{"compound": "Te (10-10) deposited on BaSiO3 (001)", "method": "r2SCAN+rVV10", "interfacial work of separation [J/m²]": 0.308, "minimum atom–atom distance between film and substrate [Å]": 2.61, "interfacial dipole shift [eV]": 0.477}
{"compound": "LaOF (001) deposited on CaS (100)", "method": "r2SCAN+rVV10", "interfacial work of separation [J/m²]": 1.43, "minimum atom–atom distance between film and substrate [Å]": 2.19, "interfacial dipole shift [eV]": 1.18}
{"compound": "Pt (110) deposited on YGe3 (010), fit 2", "method": "r2SCAN+rVV10", "interfacial work of separation [J/m²]": 4.81, "minimum atom–atom distance between film and substrate [Å]": 2.52, "work function of the film minus that of the substrate [eV]": 2.78}
{"compound": "P63/mmc NbSe2(0001) on I4/mmm Na2HgO2(110)", "method": "r2SCAN+rVV10", "remark": "this method failed a lab check: work of separation", "interfacial work of separation [J/m²]": 0.360}
{"compound": "Sr3Sn2O7 (100) deposited on ZnGa2O4 (100)", "method": "r2SCAN+rVV10", "interfacial work of separation [J/m²]": 1.68, "minimum atom–atom distance between film and substrate [Å]": 1.83, "interfacial dipole shift [eV]": -1.95}
{"compound": "Pm-3m Sc3InN(100) on P63/mmc Ru(10-10)", "method": "r2SCAN+rVV10", "interfacial work of separation [J/m²]": 4.08, "minimum atom–atom distance between film and substrate [Å]": 2.15, "work function of the film minus that of the substrate [eV]": -1.53}
{"compound": "InTe (111) deposited on WC (10-11)", "method": "r2SCAN+rVV10", "interfacial work of separation [J/m²]": 1.81, "minimum atom–atom distance between film and substrate [Å]": 2.68, "work function of the film minus that of the substrate [eV]": 0.783}
{"compound": "Zn(0001) on Ta-ended Ta2N(10−11) (ε-Fe2N structure)", "method": "r2SCAN+rVV10", "interfacial work of separation [J/m²]": 3.19, "W_adh (upper limit 2 × metal surface energy) [J/m²]": 1.15, "contact angle [deg]": 0, "interface spacing [Å]": 1.67}